{"compound": "Ta", "space_group": "P4_2/mnm", "system": "interstitial Cr atom (Cr_{i})", "method": "DFT-r2SCAN", "Bader charge of Cr [e]": -0.80, "magnetic moment of Cr [μB]": 0, "relaxation volume [Å³]": 13.8, "shortest Cr-Ta distance [Å]": 2.16}
{"compound": "AlTiN2", "space_group": "I4_1/amd", "system": "Cr on the Al site (Cr_{Al}), atomically ordered alloy", "method": "DFT-r2SCAN", "Bader charge of Cr [e]": 1.47, "magnetic moment of Cr [μB]": 2.06, "relaxation volume [Å³]": 0.6, "shortest Cr-N distance [Å]": 2.04}
{"compound": "Mo3Si", "space_group": "Pm-3n", "system": "Cr diffusing interstitially", "method": "DFT-r2SCAN", "Bader charge of Cr (at the transition state) [e]": -0.01, "magnetic moment of Cr (at the transition state) [μB]": 0, "relaxation volume (at the transition state) [Å³]": 19.3, "shortest Cr-Mo distance (at the transition state) [Å]": 2.00, "shortest Cr-Si distance (at the transition state) [Å]": 2.22}